Q: What does DFT-HSE06 give for interstitial Ti in MgZnSe2 (P-4m2) (an ordered alloy)?
A: The nearest-neighbour Ti–Se distance, charge state +4 is 2.38 Å, the nearest-neighbour Ti–Se distance, charge state +3 is 2.46 Å, the nearest-neighbour Ti–Se distance, charge state +2 is 2.67 Å and the nearest-neighbour Ti–Zn distance, charge state +1 is 2.68 Å.